Calculated properties

Q: What does HSE06 on r2SCAN+rVV10 geometries give for a Janus MoSSe homobilayer with atomic sequence Se-Mo-S-S-Mo-Se and stacking sequence AbA BcB from bottom to top (site order: bottom to top, uppercase = anion) (remark: not checked against measurements)?
A: The splitting between the two highest valence bands at K is 63 meV and the interlayer electrostatic potential difference (top minus bottom, averaged over each layer's atoms) is -59.8 mV.

Q: What does HSE06 on r2SCAN+rVV10 geometries give for 2L WSe$_2$ (3R, AbA/BcB) (0.5 GPa pressure applied perpendicular to the layers, first letter is the lowest site, anion sites in capitals) (remark: not checked against measurements)?
A: The splitting between the two highest valence bands at K is 59 meV and the interlayer electrostatic potential difference (top minus bottom, averaged over each layer's atoms) is -50.2 mV.

Q: What does rev-vdW-DF2 with spin-orbit coupling give for a parallel bilayer of WS2 in AbA BcB stacking (at +2% biaxial strain, sites lettered from the bottom, anions in capitals) (remark: not checked against measurements)?
A: The splitting between the two highest valence bands at K is 76 meV and the interlayer electrostatic potential difference (top minus bottom, averaged over each layer's atoms) is -66.6 mV.

Task: estimate the rev-vdW-DF2 with spin-orbit coupling result for 2L MoS$_2$ (3R, AbA/BcB) (-2% in-plane biaxial strain, sites labeled bottom to top, uppercase for anions and lowercase for cations) (remark: not checked against measurements).
Answer: splitting between the two highest valence bands at K 60 meV and interlayer electrostatic potential difference (top minus bottom, averaged over each layer's atoms) -53.3 mV

Task: estimate the HSE06 on r2SCAN+rVV10 geometries result for a two-layer H-MoTe$_2$ slab with parallel orientation and AbA-BcB stacking order (+4% in-plane biaxial strain, sites labeled bottom to top, uppercase for anions and lowercase for cations) (remark: not checked against measurements).
Answer: splitting between the two highest valence bands at K 78 meV and interlayer electrostatic potential difference (top minus bottom, averaged over each layer's atoms) -68.7 mV